Calculated properties

V3S4 (C2/m), (101) surface plane
functional: DFT (r2SCAN)
adsorption energy of intact N2 (r²SCAN): -0.38 eV

TaMoB2 (P21/m), (21-1) surface
functional: DFT (r2SCAN)
adsorption energy of intact N2 (r²SCAN): -0.81 eV

Li24BeZn7P4 (P3m1), (0001) surface plane
functional: DFT (r2SCAN)
adsorption energy of intact N2 (r²SCAN): -1.42 eV

MAX-phase Mn2GaC, (0001) surface plane
functional: DFT (r2SCAN)
adsorption energy of intact N2 (r²SCAN): -0.67 eV

FeBe2 (P63/mmc), (0001) surface plane
functional: DFT (r2SCAN)
adsorption energy of intact N2 (r²SCAN): -0.65 eV

TaWB2 (Pmmn), (111) surface
functional: DFT (r2SCAN)
adsorption energy of intact N2 (r²SCAN): -1.18 eV

ThRu4Ge2 (P42/mnm), (211) surface plane
functional: DFT (r2SCAN)
adsorption energy of intact N2 (r²SCAN): -1.12 eV

TmZrGa4 (Imm2), (103) surface plane
functional: DFT (r2SCAN)
adsorption energy of intact N2 (r²SCAN): -0.86 eV